[r2SCAN meta-GGA] K2InH5 (space group P4/mmm, #123): directionally averaged hole effective mass (harmonic mean) = 0.765 m0
[AM05] Cs2GaCl5 (space group I4mm, #107) (remark: doubtful): directionally averaged hole effective mass (harmonic mean) = 3.322 m0
[r2SCAN meta-GGA] LiHfRhSi (space group F-43m, #216) (remark: doubtful): directionally averaged hole effective mass (harmonic mean) = 0.616 m0
[rSCAN] GaAl4N5 (space group I4/m, #87): directionally averaged hole effective mass (harmonic mean) = 0.585 m0
[GLLB-SC] Mg2ZnC3N6 (space group C2/m, #12): directionally averaged hole effective mass (harmonic mean) = 1.149 m0
[HSE06 hybrid DFT] TlInZnSiTe4 (space group I222): directionally averaged hole effective mass (harmonic mean) = 0.418 m0
[DFT (PBEsol)] Sr2ThCu2S5 (space group C2/m, #12): directionally averaged hole effective mass (harmonic mean) = 0.639 m0, Hill shear modulus = 28.55 GPa, VRH-averaged elastic modulus E = 72.86 GPa, polycrystalline Poisson's ratio ν (Hill average) = 0.276, speed of sound (longitudinal, polycrystalline) = 4.143 km s⁻¹
[r2SCAN meta-GGA] Sc2In2YN5 (space group C2/m, #12): directionally averaged hole effective mass (harmonic mean) = 0.661 m0
[DFT-LDA] CuAlSTe (space group I212121): directionally averaged hole effective mass (harmonic mean) = 0.311 m0
[DFT (PBEsol)] Mg4Cd3O7 (space group I4/mmm, #139): directionally averaged hole effective mass (harmonic mean) = 0.703 m0, Hill shear modulus = 70.12 GPa, VRH-averaged elastic modulus E = 181.8 GPa, second-order elastic constant C11 = 260.5 GPa, second-order elastic constant C12 = 96.65 GPa
[DFT (PBEsol)] MgCd5S4Te2 (space group Cm, #8) (remark: doubtful): directionally averaged hole effective mass (harmonic mean) = 0.653 m0
[DFT (PBEsol)] Cs4Au2BiSb (space group Amm2, #38): directionally averaged hole effective mass (harmonic mean) = 1.085 m0, Hill shear modulus = 4.64 GPa, VRH-averaged elastic modulus E = 12.48 GPa, polycrystalline Poisson's ratio ν (Hill average) = 0.345, speed of sound (longitudinal, polycrystalline) = 1.760 km s⁻¹
[LMBJ] KNa2H3 (space group Immm, #71) (remark: doubtful): directionally averaged hole effective mass (harmonic mean) = 3.785 m0
[r2SCAN meta-GGA] LaAlSeS (space group Pm): directionally averaged hole effective mass (harmonic mean) = 0.625 m0, highest Gamma-point phonon wavenumber of the calculated cell = 401.6 cm^-1
[DFT (PBEsol)] CaMgSe2 (space group R-3m): directionally averaged hole effective mass (harmonic mean) = 0.385 m0, Hill shear modulus = 36.09 GPa, VRH-averaged elastic modulus E = 89.72 GPa, second-order elastic constant C11 = 104.0 GPa, second-order elastic constant C12 = 34.03 GPa
[WC] BeZnTe2 (space group P3m1, #156): directionally averaged hole effective mass (harmonic mean) = 0.293 m0
[LDA+U] YLiO2 (space group P63/mmc, #194): directionally averaged hole effective mass (harmonic mean) = 1.305 m0, second-order elastic constant C11 = 201.9 GPa, second-order elastic constant C12 = 68.59 GPa, second-order elastic constant C13 = 54.10 GPa, second-order elastic constant C33 = 235.7 GPa
[DFT (PBEsol)] Mg2CdZnTe4 (space group P-42m): directionally averaged hole effective mass (harmonic mean) = 0.281 m0, Hill shear modulus = 14.50 GPa, VRH-averaged elastic modulus E = 38.87 GPa, second-order elastic constant C11 = 52.39 GPa, second-order elastic constant C12 = 34.98 GPa
[r2SCAN meta-GGA] Sr2MgBi2 (space group Cmc21): directionally averaged hole effective mass (harmonic mean) = 0.221 m0
[DFT (PBEsol)] Li6NCl3 (space group P-3m1, #164): directionally averaged hole effective mass (harmonic mean) = 1.142 m0, Hill shear modulus = 27.61 GPa, VRH-averaged elastic modulus E = 66.96 GPa, second-order elastic constant C11 = 82.23 GPa, second-order elastic constant C12 = 23.28 GPa
[SG4] FrCsKLaI6 (space group F-43m, #216) (remark: doubtful): directionally averaged hole effective mass (harmonic mean) = 1.406 m0
[mBJ] Be3ZnS3Se (space group P3m1): directionally averaged hole effective mass (harmonic mean) = 0.642 m0
[optB88-vdW] HgMg3S2Te2 (space group R3m, #160) (remark: doubtful: the gap is so narrow that the bands may be inverted): directionally averaged hole effective mass (harmonic mean) = 0.164 m0
[optB86b-vdW] CdMg5S5Se (space group P3m1, #156): directionally averaged hole effective mass (harmonic mean) = 0.683 m0
[OFR2] SrHfIrAl (space group F-43m, #216): directionally averaged hole effective mass (harmonic mean) = 0.353 m0
[DFT (PBEsol)] PbGe2F6 (space group C2/m, #12): directionally averaged hole effective mass (harmonic mean) = 1.316 m0
[TM] YSc2InN4 (space group Pmmm, #47) (remark: doubtful): directionally averaged hole effective mass (harmonic mean) = 0.603 m0
[r2SCAN meta-GGA] ScCuSnS3 (space group P21/m, #11): directionally averaged hole effective mass (harmonic mean) = 0.615 m0, Hill shear modulus = 26.71 GPa, VRH-averaged elastic modulus E = 67.89 GPa, polycrystalline Poisson's ratio ν (Hill average) = 0.271, speed of sound (longitudinal, polycrystalline) = 4.365 km s⁻¹
[DFT (PBEsol)] AgZn2AlSeS3 (space group Cm): directionally averaged hole effective mass (harmonic mean) = 0.431 m0, Hill shear modulus = 26.81 GPa, VRH-averaged elastic modulus E = 71.69 GPa, highest Gamma-point phonon wavenumber of the calculated cell = 433.6 cm^-1, mixing enthalpy with respect to I-42m AgZn2AlSe4 and I-42m AgZn2AlS4 = 4.230 meV per atom, polycrystalline Poisson's ratio ν (Hill average) = 0.337
[DFT (PBEsol)] AgHBrI (space group Pm, #6) (remark: doubtful): directionally averaged hole effective mass (harmonic mean) = 0.570 m0
[r2SCAN meta-GGA] Sc4In3GaO12 (space group P-1) (remark: doubtful): directionally averaged hole effective mass (harmonic mean) = 1.886 m0
[HSE06+D3(BJ)] Bi3SbS4Br4 (space group P1, #1): directionally averaged hole effective mass (harmonic mean) = 0.872 m0, Hill shear modulus = 16.29 GPa, VRH-averaged elastic modulus E = 40.73 GPa, highest Gamma-point phonon wavenumber of the calculated cell = 333.4 cm^-1, mixing enthalpy with respect to C2/m SbSBr and C2/m BiSBr = -4.618 meV per atom, polycrystalline Poisson's ratio ν (Hill average) = 0.250